DFT results

Within rSCAN, Al6N5Sb (R3) (remark: doubtful: it includes the strain energy of another functional's geometry) is found to have a formation energy of -0.97 eV per atom.

Within DFT-r2SCAN, Fe2SnTi (P4/mmm) is found to have a formation energy of 0.04 eV per atom.

Au6In2SnSb (P-6m2) was studied in DFT-r2SCAN, where its formation energy equals 0.00 eV per atom.

Within SG4, Au6Cu5 (Immm) (remark: doubtful: it includes the strain energy of another functional's geometry) is found to have a formation energy of 0.00 eV per atom.

Al2CrNiRh4 (P4/mmm) was studied in DFT-r2SCAN (remark: doubtful), where its formation energy equals -0.61 eV per atom.

Within optB88-vdW, BaIrO6Si (P312) (remark: doubtful: it includes the strain energy of another functional's geometry) is found to have a formation energy of -2.12 eV per atom.

Within DFT-PBEsol, Zn2Mg3S4Se (R3m) is found to have a formation energy of -1.11 eV per atom.

Co2MnPt (P4/mmm) was studied in rMS-RPBEl (remark: doubtful: it includes the strain energy of another functional's geometry), where its formation energy equals -0.12 eV per atom.

Within DFT (LDA), AlGaY2 (P4/mmm) is found to have a formation energy of -0.56 eV per atom.

CaGaSn (P6_3/mmc) was studied in DFT-PBEsol, where its formation energy equals -0.55 eV per atom.

Hg3STe3Zn (R3m) was studied in DFT-r2SCAN, where its formation energy equals -0.25 eV per atom.

Cr2Ga2Se5 (P-3m1) was studied in r2SCAN+rVV10, where its formation energy equals -0.69 eV per atom.